Computed values

Formula; Symmetry; Theory; net magnetic moment μ [Bohr magnetons per atom]
Ca1 Cu2 H6 Na1; #123; r2SCAN meta-GGA; 0.00
Cu1 Os3 Pt1; #164; r2SCAN meta-GGA; 0.00
BiSeBr; Pnma; r2SCAN+D4; 0.00
Cd2 In1 Na1 S4; #121; r2SCAN meta-GGA; 0.00
Hf1 Lu3 N4; #221; r2SCAN meta-GGA; 0.00
Cu2 Te3 Ti1; #20; r2SCAN+rVV10; 0.00
Ca1 O2 Pd1; #123; r2SCAN+rVV10; 0.00
cubic inverse perovskite Sr3SiO; -; r2SCAN+rVV10; 0.00
Al1 Co2 Cu3 O6; #193; r2SCAN+U; 0.00
CdBe5Te6; P31m; HSE06 hybrid DFT; 0.00
Nb2 Sn3 Zr3; #193; r2SCAN meta-GGA; 0.00
Cu2Si2O5; I4/mmm; r2SCAN+U; 0.00